Compound, Space group, Functional, DOS near EF (about ±0.2 eV) [states/eV per atom], Fermi velocity averaged over the Fermi surface [10⁵ m/s]
Ag2CuAl, "P3m1, No. 156", RPBE, 0.210, 10.42